First-principles data

With HISS, we obtain for a complex of Lu on the Hf site and In on the Hf site (Lu_Hf–In_Hf) in baddeleyite-type hafnium(IV) oxide (net magnetization 0 μB (q = 0), 1 μB (q = -1)) (remark: one charge is never the lowest (negative U); one vibration describes it poorly; such values missed their lab check) an effective phonon energy at charge 0, 0/-1 configuration coordinate of 84 meV, a mean number of phonons emitted (Huang–Rhys factor) on relaxing in charge state -1 from the charge 0 geometry of 150 and an effective phonon energy at charge -1, 0/-1 configuration coordinate of 30 meV.